Calculated properties

r2SCAN+rVV10 gives WSeBr₄ (#2) a net spin moment of 0.00 Bohr magnetons per atom.
r2SCAN+rVV10 gives CsSb₄O₆I (#191) a net spin moment of 0.00 Bohr magnetons per atom.
r²SCAN gives LiCu₂VS₄ (#111) a net spin moment of 0.00 Bohr magnetons per atom.
PBEsol predicts that K₆Ba₃P₄ (#160) has a net spin moment of 0.00 Bohr magnetons per atom.
r²SCAN predicts that WOsB₄ (#187) has a net spin moment of 0.00 Bohr magnetons per atom.
rev-vdW-DF2 predicts that Pb₂HgO₂Br₂ (#12) has a net spin moment of 0.00 Bohr magnetons per atom.
r²SCAN gives KLaPd₄ (#216) a net spin moment of 0.00 Bohr magnetons per atom.
r²SCAN gives BaPd₂P₄ (#139) a net spin moment of 0.00 Bohr magnetons per atom.